transition-state theory on r2SCAN+rVV10 gives a single Bi adatom at a close-packed step on vicinal Mo(110) (remark: this method missed its lab check on barriers; the slab's magnetism may be an artefact; the prefactor is assumed, and may be tenfold off) an interlayer mass-transport rate per path, exchange mechanism, downward, at 25 °C of 2.1e-06 s⁻¹, an interlayer mass-transport rate per path, exchange mechanism, downward, at 100 °C of 0.0079 s⁻¹, an interlayer mass-transport rate per path, exchange mechanism, downward, at 250 °C of 95 s⁻¹ and an interlayer mass-transport rate per path, exchange mechanism, downward, at 400 °C of 17000 s⁻¹.
RPBE//rev-vdW-DF2 predicts that the reaction Sc(N(CH3)2)2* → Sc(CH3NCH2)(N(CH3)2)* + H* on Sc/Si-terminated ScSi(010) (axes c < a < b) (remark: the barrier may be too low, as DFT didn't follow the whole path) has an energy barrier for the surface reaction from the adsorbed initial state of 0.64 eV.
DD-r2SCAN predicts that a defect pair of a vacant In site and a Te dopant on an As site in CuAu-type In0.5Ga0.5As (atomically ordered alloy, global-minimum geometry for each charge state q) (remark: not checked against measurements) has an Ω_rel for q = -2 with EF at the valence-band maximum of -14.6 Å3, a relaxation volume ΔV_rel of the -2 charge state, Fermi energy at the conduction band edge of -46.5 Å3, a change in formation energy per unit tensile biaxial strain in the (001) plane for charge state -2 with the Fermi level at the valence band maximum of 153 meV/%, a formation energy change per unit tensile strain under uniaxial stress along [100] (tetragonal axes), lowest value over orientations, q = -2, EF at the valence band maximum of 68 meV/% and a strain coefficient of the formation energy (tension positive) for uniaxial loading along [100] of the tetragonal cell with free lateral relaxation, most positive over orientations, charge -2, Fermi level at EV of 82 meV/%.
LAK on r2SCAN geometries predicts that an O atom (bonded to 2 In and 2 Ga; 2.52 Å from the defect) at an O vacancy holding one H (charge +1; as H on metal; the missing O was bonded to 1 In, 1 Ga and 1 Zn; nearest metals Ga at 1.7 Å, In at 2.0 Å, Zn at 3.2 Å, Ga at 3.2 Å and In at 3.7 Å) in non-crystalline In–Ga–Zn oxide with [In]:[Ga]:[Zn] = 3:2:1 (remark: such values missed their lab check; a learned potential made the glass; includes a lasting rearrangement of the glass; the sign means little, as η is near 1) has a ¹⁷O NMR quadrupolar coupling parameter C_Q of 2.40 MHz.
r2SCAN+rVV10 gives a gain peak (mostly the O-H stretch of hydrogen-bonded OH bonded to Hf and Si) in the infrared difference spectrum (after less before, reacting groups only, field normal to the surface, 20 cm-1 line width) of the step O-H* + HfCl4 → O-HfCl3* + HCl on α-quartz SiO2(0001) with 9.7 geminal silanols per nm² (A_cell = 1.4 nm²) (remark: not checked against measurements; the product may have lower forms) an IR intensity gain per cell, expressed as a single line of equal peak height of 18 km/mol.
RPBE//rev-vdW-DF2 gives formation of cyclo[C(CHCH3)CH(O)CHCHCH]* and H* from cyclo[C(CH2CH3)CH(O)CHCHCH]* on the Rh(100) facet (remark: not checked against measurements) a ΔrE for separately adsorbed species of -0.03 eV.
G0W0@ωB97X-D3(BJ)//ωB97X-D3(BJ) gives gaseous HfCl3(OiPr) (name: trichloro(isopropoxo)hafnium) (remark: not checked against measurements) an IE of occupied level 7, numbered from the top with degenerate levels merged of 13.6 eV, an IE of occupied level 8, numbered from the top with degenerate levels merged of 13.6 eV, an IE of occupied level 9, numbered from the top with degenerate levels merged of 14.3 eV, an IE of occupied level 10, numbered from the top with degenerate levels merged of 14.4 eV, an IE of occupied level 11, numbered from the top with degenerate levels merged of 15.5 eV and an IE of occupied level 12, numbered from the top with degenerate levels merged of 16.2 eV.
PBE0-D3(BJ) on a saddle from the learned potential OrbMol-v2 gives the gas-phase oxidative addition Ir(C2H4)Cp + N2H4 → Ir(C2H4)(NH2)2Cp (remark: not checked against measurements; DFT didn't confirm this saddle) an electronic energy of the singlet transition state relative to the separated reactants of 47.9 kJ/mol.
r2SCAN on r2SCAN+rVV10 geometries gives the reaction Si-H + HCl → Si-Cl + H2 of one molecule with one Si-H bond in a-SiCN:H (21 at.% H, Si46N32C26H28) (minimum over the sampled bonds of this type) (remark: the same calculation in r2SCAN+rVV10 missed its lab check on reaction energies; the glass is a bond-switching model; this glass's gap and easiest reactions may be those of defects) a reaction energy (relative to the gas-phase molecule and pristine glass, by-product in the gas phase, negative if exothermic) of -1.00 eV.
rev-vdW-DF2 predicts that an adatom of fluorine on the NiSi(010) surface terminated by a mixed nickel–silicon layer (axes b < a < c, the most weakly bound atom of an adsorbed layer of 10.4 F atoms/nm² (6 per cell), with the others left on the surface, most stable site) (remark: metastable, as a structure with a displaced host atom lies lower) has a greatest distance moved by a host atom under the combined influence of the cell's F atoms of 1.06 Å and an elastic energy stored in the cell's host lattice by all its fluorine atoms of 1.52 eV.
PBEsol predicts that Sr/Ge co-substituted wurtzite GaN with cation-site fractions of 12.5% Sr and 12.5% Ge (relaxed lattice parameters and positions (zero stress), one Ga36Sr6Ge6N48 SQS, no configurational averaging) (remark: the same calculation in HSE06 missed its lab check) has a calculated E_gap (counting any defect levels) of 0.6 eV.
r2SCAN predicts that a defect pair of a vacant O site and an Al dopant on a Si site in tetragonal O4SiZr [I41/amd, #141] (energetically preferred configuration in each charge state) (remark: the supercell may bias an open shell's anisotropy; not checked against measurements) has a lowest eigenvalue of the elastic dipole tensor in charge state 0 (positive for lattice expansion) of 0.2 eV, a middle principal value of the elastic dipole tensor Pij at q = 0 (positive = expands the crystal) of 1.0 eV and a highest principal component of the elastic dipole tensor, P_max (charge state 0, positive for expansion of the host) of 7.0 eV.
PBE0-D3(BJ)/SMD//B3LYP-D4 gives the Si-O bond-breaking step in wet etching of SiGe (modeled by the SiH2(GeH3)-OH cluster) by liquid water (associative route in pure H₂O, 3 explicit waters in addition to the reactants) (remark: this method missed its lab check; in ωB97M-V/SMD it lies below a neighboring minimum, so is no barrier from that side) a relative Gibbs free energy of TS1 (Si-O bond forming and 2 H transfers, 25 °C, separated reactants set to zero) of 83.7 kJ/mol and a ΔG(separated reactants → TS2) for Si–O bond cleavage with 2 transfers of H at 25 °C of 83.5 kJ/mol.
r2SCAN gives Sc on Si's site next to interstitial F in 4H-SiC [P63mc] (4H polytype, charge -2, Cs symmetry, local vibrational mode: the 2nd highest of 4, mostly of atoms other than the defect's F) a change in harmonic vibrational frequency when carbon-13 replaces one carbon-12 atom 2.24 Å from the defect's fluorine of -32.0 cm-1.
r2SCAN with half a core hole predicts that an O atom (neighbours Ga at 1.86 Å (which has 4 O), Zn at 1.88 Å (4 O), Zn at 2.00 Å (4 O)) in amorphous oxide of Ga and Zn in the atomic ratio 1:2 (no defects, quench #2, broadening = 1 eV, energy calibrated to expt. ZnO peak) (remark: not checked against measurements; a learned potential made the glass) has a peak absorption cross section at the oxygen K edge (1st peak out of 2) of 1.31 Mb and an O K-edge XANES peak height (absolute cross section, 2nd of 2 peaks) of 0.54 Mb.
RPBE on r2SCAN geometries gives La migration by the vacancy mechanism in RhSi [Pnma] (on Si's site, paired with a vacancy of Si, axes b < a < c) (remark: not checked against measurements; activation energies built on it missed their lab check) an activation energy for migration in the [010] direction of 2.00 eV, an upper bound on the migration barrier for three-dimensional diffusion of 2.58 eV and a maximum saddle-point energy of the dopant-moving jumps, with the lowest dopant–vacancy pair as zero of 2.00 eV.
harmonic transition-state theory on r2SCAN+rVV10//rev-vdW-DF2 gives loss of one H atom from adsorbed CH3CH(CH3)N to the surface, forming CH3C(CH3)N* and H*, on Al-terminated NiAl(100) (remark: the same calculation in rev-vdW-DF2 missed its lab check on barriers) a log10 of the rate constant of the forward reaction in s⁻¹ at 200 °C of 12.5, a log10 of the rate constant of the forward reaction in s⁻¹ at 300 °C of 12.5, a log10 of the rate constant of the forward reaction in s⁻¹ at 400 °C of 12.5 and a log₁₀(k_−1/s⁻¹), reverse step, per site with θ = 1 for each reacting adsorbate, T = 300 °C of 6.2.
r2SCAN gives one F atom replacing one O atom in amorphous In-Ga-Zn oxide (In:Ga:Zn atomic ratio 10:1:1) (in place of an O atom that had three In nearest neighbors at 2.01, 2.12 and 2.14 Å) (remark: a learned potential made the glass; not checked against measurements; one site in one model) a Fermi level, counted upwards from the conduction band minimum, at which the ion takes two electrons and parts into a neutral O vacancy and a distant ion (charge +1) of 0.72 eV.
HSE06 ΔSCF on r2SCAN+rVV10 geometries predicts that a Cl atom (bonded to Ti; one of 2 alike) of intact adsorbed TiCl4 on AlN(0001), with three F for every four top Al atoms (coverage 1.00 per nm²) (remark: not checked against measurements; the slab has an unscreened polarization field; a bond of the surface opens) has a chemical shift ΔEb of the chlorine 2p3/2 binding energy relative to chlorine bonded to titanium in TiCl4 vapour of -0.94 eV.
r2SCAN predicts that a defect pair of a native O interstitial and a Nb dopant on a Hf site in monoclinic HfO2 (net charge -1 e) (remark: such values missed their lab check) has a mean initial-state O 1s binding energy shift of 3 atoms at 4.1 Å from the defect centre, relative to the pristine crystal of -0.33 eV and an initial-state O 1s BE shift vs. pristine bulk (one atom, 5.0 Å from defect center) of -0.40 eV.
RPBE predicts that Mg/Ag(111) (single adatom, B step, triangular microfacet) (remark: the same calculation in r2SCAN+rVV10 missed its lab check on barriers) has an Ea for hopping on the upper terrace of 0.029 eV, a migration barrier along the step bottom, by hopping of 0.175 eV, a downhill hopping barrier across the step, from the upper edge of 0.255 eV, an Ehrlich-Schwoebel (ES) barrier, hopping mechanism, as descent saddle minus terrace saddle of 0.218 eV, a step-descent barrier by exchange, from the upper step edge of 0.067 eV and an ES barrier for descent by exchange, E_saddle(step) − E_saddle(terrace) of 0.030 eV.
harmonic transition-state theory on optB88-vdW//rev-vdW-DF2 predicts that H2O(a) + Cl(a) → HCl(a) + OH(a) on Ni2Al3(10-11) (Al-terminated) (remark: the same calculation in rev-vdW-DF2 missed its lab check on barriers) has a log₁₀(k_−1/s⁻¹), reverse step, per site with θ = 1 for each reacting adsorbate, T = 300 °C of 12.2.
HSE06 predicts that a threefold-coordinated Si atom with one dangling bond and three Si neighbours, near the interface between HfO2 and Si(001) (0.6 Å into the Si from interface 1, the upper (001) face of Si against HfO2, total charge 0, reaction: Si-H → bare Si + H on a nearby anion) (remark: one path at one site in one model; this method missed its lab check) has an activation barrier in the forward direction of 0.96 eV, a reverse reaction barrier of 0.07 eV and a total-energy change from initial to final state of 0.88 eV.
transition-state theory on RPBE with r2SCAN+rVV10's prefactor predicts that a single hafnium adatom at an A-type step, with its square microfacet, on Re(0001) (remark: the same calculation in r2SCAN+rVV10 missed its lab check on barriers) has an edge-diffusion jump rate per path along the base of the step at 25 °C of 2.5e+08 s⁻¹, an edge-diffusion jump rate per path along the base of the step at 100 °C of 1.5e+09 s⁻¹, an edge-diffusion jump rate per path along the base of the step at 250 °C of 1.1e+10 s⁻¹ and an edge-diffusion jump rate per path along the base of the step at 400 °C of 3.4e+10 s⁻¹.